Computed values

We ran r2SCAN on the (001) surface of MnSb2 (Pa-3) (6.5 Å film) (remark: doubtful) and found that its surface energy γ is 0.4 J/m².
We ran r2SCAN on the (010) surface of Zr2CoS4 (Cm) (3.6 Å film) and found that its surface energy γ is 0.7 J/m².
We ran N12 on a (10-11) slab of Ta7Cr6 (R-3m, #166) (thickness t = 8.4 Å) (remark: doubtful: it includes the strain energy of another functional's geometry) and found that its surface energy γ is 3.3 J/m².
We ran MACE-MPA-0 (machine-learned potential) on the (100) surface of Fe3Ni2 (Pmna) (6.0 Å film) and found that its surface energy γ is 2.1 J/m².
When the (001) surface of V6Mo2Mn (C2/m) (18.9 Å film) is calculated with PBEsol, the surface energy γ is 3.3 J/m².
We ran HSE06 on the (110) surface of MgTaRh2 (P4/mmm) (4.3 Å film) (remark: doubtful: it includes the strain energy of another functional's geometry) and found that its surface energy γ is 1.9 J/m².
When a (110) slab of ordered MgZr0.5Ti0.5 (P4mm, #99) (thickness t = 8.4 Å) is calculated with WC (remark: doubtful: it includes the strain energy of another functional's geometry), the surface energy γ is 1.4 J/m².
When a (100) slab of ordered In0.25Ga0.75 (I4/mmm, #139) (thickness t = 8.1 Å) is calculated with r2SCAN, the surface energy γ is 0.5 J/m².
We ran LDA on a (010) slab of Al2NP (Cm, #8) (thickness t = 5.2 Å) (remark: doubtful: it includes the strain energy of another functional's geometry) and found that its surface energy γ is 1.3 J/m².
We ran r2SCAN on a (001) slab of BiAlO3 (Pcca, #54) (thickness t = 19.6 Å) and found that its surface energy γ is 1.7 J/m².
When a (010) slab of RbGeF2Cl (P21/m, #11) (thickness t = 15.0 Å) is calculated with SG4 (remark: doubtful: it includes the strain energy of another functional's geometry), the surface energy γ is 0.1 J/m².
We ran HSE06 on a (110) slab of AgIn4 (I4/m, #87) (thickness t = 9.8 Å) (remark: doubtful: it includes the strain energy of another functional's geometry) and found that its surface energy γ is 0.4 J/m².
We ran PET-MAD-S 1.6 (machine-learned potential) on the (010) surface of MgHg2S3 (Imm2) (12.3 Å film) and found that its surface energy γ is 0.3 J/m².
We ran MS-B86bl on a (101) slab of NbIr (P4/mmm, #123) (thickness t = 9.1 Å) (remark: doubtful: it includes the strain energy of another functional's geometry) and found that its surface energy γ is 2.5 J/m².
When the (100) surface of EuZn2Sn2 (P4/nmm) (4.5 Å film) is calculated with PBEsol+SOC, the surface energy γ is 0.7 J/m².
When a (100) slab of PdAuAgIn (I-4m2, #119) (thickness t = 4.2 Å) is calculated with optPBE-vdW (remark: doubtful: it includes the strain energy of another functional's geometry), the surface energy γ is 0.9 J/m².
When the (110) surface of TaMoN (P4/nmm) (10.8 Å film) is calculated with HSE06 (remark: doubtful: it includes the strain energy of another functional's geometry), the surface energy γ is 2.6 J/m².
When a (010) slab of TaNbMnB4 (Imm2, #44) (thickness t = 4.8 Å) is calculated with MACE-MPA-0 (machine-learned potential), the surface energy γ is 3.0 J/m².
We ran HSE12s on a (110) slab of Ti3MoRh2 (P4/mmm, #123) (thickness t = 8.8 Å) (remark: doubtful: it includes the strain energy of another functional's geometry) and found that its surface energy γ is 2.3 J/m².
We ran TM on the (001) surface of YZr2N3 (I4/mmm) (13.9 Å film) (remark: doubtful: it includes the strain energy of another functional's geometry) and found that its surface energy γ is 1.8 J/m².
We ran TM on a (110) slab of YPtPdIn (F-43m, #216) (thickness t = 9.5 Å) (remark: doubtful: it includes the strain energy of another functional's geometry) and found that its surface energy γ is 1.3 J/m².
When a (100) slab of CsHO (Pnma, #62) (thickness t = 6.6 Å) is calculated with LDA (remark: doubtful: it includes the strain energy of another functional's geometry), the surface energy γ is 0.2 J/m².
We ran MS0 on a (110) slab of Ba2Ca3Ag2 (C2/m, #12) (thickness t = 8.4 Å) (remark: doubtful: it includes the strain energy of another functional's geometry) and found that its surface energy γ is 0.5 J/m².
When a (100) slab of LiCaAs (P4/nmm, #129) (thickness t = 10.5 Å) is calculated with LDA (remark: doubtful: it includes the strain energy of another functional's geometry), the surface energy γ is 1.0 J/m².
We ran HSE06 on a (10-10) slab of SrPtZn (P-62m, #189) (thickness t = 18.8 Å) (remark: doubtful: it includes the strain energy of another functional's geometry) and found that its surface energy γ is 0.8 J/m².
We ran HSE06 on a (101) slab of PdZnIn4 (P4/mmm, #123) (thickness t = 7.4 Å) (remark: doubtful: it includes the strain energy of another functional's geometry) and found that its surface energy γ is 0.7 J/m².
We ran HSE06 on a (001) slab of YbNi4P2 (P42/mnm, #136) (thickness t = 8.8 Å) (remark: doubtful: it includes the strain energy of another functional's geometry) and found that its surface energy γ is 1.7 J/m².
When a (010) slab of Rb2Cd2OSe2 (C2/m, #12) (thickness t = 8.5 Å) is calculated with PBEsol, the surface energy γ is 0.4 J/m².
When a (100) slab of Ti2NbAl5 (I4/mmm, #139) (thickness t = 9.8 Å) is calculated with HISS (remark: doubtful: it includes the strain energy of another functional's geometry), the surface energy γ is 1.9 J/m².
We ran PBEsol on a (010) slab of ordered Cd0.5Zn0.5S (Pna21, #33) (thickness t = 11.9 Å) and found that its surface energy γ is 0.4 J/m².
We ran SevenNet-l3i5 (machine-learned potential) on a (0001) slab of holmium oxyfluoride (R-3m, #166) (thickness t = 18.8 Å) and found that its surface energy γ is 1.1 J/m².
We ran mBEEF on a (100) slab of ZrPS (P4/nmm, #129) (thickness t = 7.1 Å) (remark: doubtful: it includes the strain energy of another functional's geometry) and found that its surface energy γ is 0.8 J/m².